When a recoiling O atom in ZnGaInO4 (layered Ga/Zn-ordered structure (b < a < c), PKA bonded to 2 Ga and 2 Zn, 182-atom supercell at 0 K, recoil along [0.08 1 0.03], 40° from aiming at a bonded neighbour, passing 0.6 Å from the O atom 3.2 Å ahead) is calculated with r²SCAN molecular dynamics (remark: this method missed its lab check in oxides; may be off, as a trajectory didn't conserve energy well; may depend on the k-points and the cell's size), the threshold displacement energy (for any lasting damage) is 16.4 eV and the threshold displacement energy (for a Frenkel pair, not necessarily of the struck atom) is 16.4 eV.